{"formula": "rhombohedral Sc2 Se1 Si1", "sg": "R-3m", "case": "+3% uniaxial strain along [11-20]", "xc": "MS-PBEl", "calculated band gap [eV]": 0.0}
{"formula": "Ba3Mg4La", "sg": "P4/mmm", "xc": "DFT (LDA)", "electronic DOS in a window of about ±0.2 eV centered on the Fermi energy [states/eV per atom]": 0.907}
{"formula": "BiIn2FeO6", "sg": "R3", "xc": "evGW@r2SCAN", "remark": "not the ground state", "calculated band gap [eV]": 3.4}
{"formula": "C2H6Cd", "sg": "P21/c", "case": "at 4 GPa", "xc": "r2SCAN+D3(BJ)", "remark": "without LO-TO splitting", "highest optical phonon frequency at Γ [cm-1]": 3193}
{"formula": "orthorhombic ordered In0.5Ga0.5S0.5Se0.5", "sg": "Pmn2_1", "xc": "GLLB-SC", "electron band mass [mₑ]": 0.44}
{"formula": "orthorhombic Fe5 Ni1 Pt4", "sg": "Pmmm", "case": "+3.6% biaxial strain in the (001) plane, other dimensions held", "xc": "DFT-PBEsol", "electronic DOS in a window of about ±0.2 eV centered on the Fermi energy [states/eV per atom]": 0.715, "DOS spin polarization near EF [%]": -42.42, "maximum atom-resolved spin moment [μB]": 3.000, "strain energy Es [meV atom⁻¹]": 51.35, "average in-plane normal stress (+ tensile, − compressive) [GPa]": 15.98}
{"formula": "trigonal Cd1 Cu1 Na1 S2", "sg": "P3m1", "case": "at 3 GPa", "xc": "DFT-PBEsol", "remark": "doubtful: the gap is so narrow that the bands may be inverted", "harmonic mean of the directional hole effective masses [mₑ]": 0.232}
{"formula": "rhombohedral Lu1 N3 W1", "sg": "R3c", "xc": "DFT-HSE06", "calculated band gap [eV]": 2.6}